## Si-doped AlGaN (30% Al, [Si] = 10^19.5 cm⁻³) grown at 1300 °C with Δμ(N) = −1 eV
HSE (32% exact exchange) defect energies with charge neutrality results
common logarithm of the number of conduction electrons per cubic centimetre: 19.46
log10 of the cation vacancy concentration in cm⁻³, including vacancies in complexes: 17.97
thermodynamic supersaturation of the donor impurity: 0.357 eV

## Si-doped AlGaN (86% Al, [Si] = 10^17.6 cm⁻³) grown at 1300 °C with Δμ(N) = −1.1 eV
HSE (32% exact exchange) defect energies with charge neutrality results
common logarithm of the number of conduction electrons per cubic centimetre: 17.32
log10 of the fixed negative charge density in cm⁻³: 16.86
thermodynamic supersaturation of the donor impurity: -0.0955 eV

## 10^19.5 cm⁻³ Si in AlGaN with 33% Al, grown at 1200 °C and Δμ(N) = −1 eV
VASP (PBEsol, Makov-Payne) results
common logarithm of the number of conduction electrons per cubic centimetre: 19.50
log10 of the cation vacancy concentration in cm⁻³, including vacancies in complexes: 12.06
thermodynamic supersaturation of the donor impurity: -0.384 eV

## 10^19.1 cm⁻³ Si in AlGaN with 81% Al, grown at 1050 °C and Δμ(N) = −0.1 eV
Our DFT code (r2SCAN, Freysoldt) results
common logarithm of the number of conduction electrons per cubic centimetre: 16.26
thermodynamic supersaturation of the donor impurity: 0.362 eV